According to r2SCAN+rVV10 with HSE06 band edges, Pmmn RuB2(110) on P4/nmm AgLaOS(001) (remark: this method failed a lab check: a barrier's change between two metals on one substrate) has an n-type Schottky barrier height of 2.03 eV and a p-type Schottky barrier height of 0.36 eV.
At the r2SCAN+rVV10 level, hexagonal WN(0001) covered by tetragonal Zr₃GeO₈(101) (remark: this method missed its lab check) shows an optical dielectric constant of the film along the surface normal of 4.86.
At the r2SCAN+rVV10 with HSE06 band edges level, a bilayer with WSi₂N₄ on top of In2Se3-tet shows a conduction band discontinuity ΔEc (positive if higher in WSi₂N₄) of 1.015 eV.
At the r2SCAN+rVV10 level, tetragonal Zr₃GeO₈(001) covered by orthorhombic Si₂N₂O(110) shows a W_sep of 2.67 J/m², a shortest nearest-neighbor distance across the interface of 1.66 Å and an interface dipole potential step ΔV of 0.54 eV.